Computed values

Calculations on gaseous InH(OMe) (name: hydrido(methoxo)indium) with binary-encounter-Bethe (BEB) theory on Hartree-Fock orbitals with an ωB97M-V threshold (remark: not checked against measurements) yield a maximum total electron-impact ionization cross section of 8.94 Å² and an incident electron energy at maximum ionization cross section of 80 eV.
Calculations on gaseous Si(NSi2H6) (name: (disilylamido)silicon) with binary-encounter-Bethe (BEB) theory on Hartree-Fock orbitals with an ωB97M-V threshold (remark: not checked against measurements) yield a maximum total electron-impact ionization cross section of 13.7 Å² and an incident electron energy at maximum ionization cross section of 60 eV.
Calculations on gaseous CdO (name: cadmium monoxide) with binary-encounter-Bethe (BEB) theory on Hartree-Fock orbitals with an ωB97M-V threshold (remark: not checked against measurements; spin-contaminated) yield a maximum total electron-impact ionization cross section of 5.64 Å² and an incident electron energy at maximum ionization cross section of 90 eV.
Calculations on gaseous GeMe2(NH2)2 (name: diaminodimethylgermane) with binary-encounter-Bethe (BEB) theory on Hartree-Fock orbitals with an ωB97M-V threshold (remark: not checked against measurements) yield a maximum total electron-impact ionization cross section of 14.2 Å² and an incident electron energy at maximum ionization cross section of 74 eV.
Calculations on gaseous GaH(OH)2 (name: hydridodihydroxogallium) with binary-encounter-Bethe (BEB) theory on Hartree-Fock orbitals with an ωB97M-V threshold (remark: not checked against measurements) yield a maximum total electron-impact ionization cross section of 6.62 Å² and an incident electron energy at maximum ionization cross section of 94 eV.
Calculations on gaseous Mo(EtCp)(NO) (name: (ethylcyclopentadienyl)(nitrosyl)molybdenum) with binary-encounter-Bethe (BEB) theory on Hartree-Fock orbitals with an ωB97M-V threshold (remark: not checked against measurements; its ionization threshold is unsure; Hartree-Fock's electronic state may differ from DFT's; a ground state's spin is unsure) yield a maximum total electron-impact ionization cross section of 23.2 Å² and an incident electron energy at maximum ionization cross section of 78 eV.
Calculations on gaseous ZrCpCl3 (name: trichloro(cyclopentadienyl)zirconium) with binary-encounter-Bethe (BEB) theory on Hartree-Fock orbitals with an ωB97M-V threshold (remark: not checked against measurements; Hartree-Fock's electronic state may differ from DFT's) yield a maximum total electron-impact ionization cross section of 22.6 Å² and an incident electron energy at maximum ionization cross section of 74 eV.
With binary-encounter-Bethe (BEB) theory on Hartree-Fock orbitals with an ωB97M-V threshold, we obtain for gaseous ZnMe(StBu) (name: (tert-butanethiolato)(methyl)zinc) (remark: not checked against measurements) a maximum total electron-impact ionization cross section of 20.1 Å² and an incident electron energy at maximum ionization cross section of 72 eV.
With binary-encounter-Bethe (BEB) theory on Hartree-Fock orbitals with an ωB97M-V threshold, we obtain for gaseous ZnMe(OH) (name: hydroxo(methyl)zinc) (remark: not checked against measurements) a maximum total electron-impact ionization cross section of 7.49 Å² and an incident electron energy at maximum ionization cross section of 87 eV.
Calculations on gaseous Si(NMe2)3(OiPr) (name: tris(dimethylamino)(isopropoxy)silane) with binary-encounter-Bethe (BEB) theory on Hartree-Fock orbitals with an ωB97M-V threshold (remark: not checked against measurements) yield a maximum total electron-impact ionization cross section of 34.7 Å² and an incident electron energy at maximum ionization cross section of 78 eV.
Calculations on gaseous Co(NH2) (name: amidocobalt) with binary-encounter-Bethe (BEB) theory on Hartree-Fock orbitals with an ωB97M-V threshold (remark: not checked against measurements; Hartree-Fock's electronic state may differ from DFT's; spin-contaminated) yield a maximum total electron-impact ionization cross section of 6.06 Å² and an incident electron energy at maximum ionization cross section of 74 eV.
Calculations on gaseous NH (name: imidogen) with binary-encounter-Bethe (BEB) theory on Hartree-Fock orbitals with an ωB97M-V threshold (remark: not checked against measurements) yield a maximum total electron-impact ionization cross section of 1.98 Å² and an incident electron energy at maximum ionization cross section of 88 eV.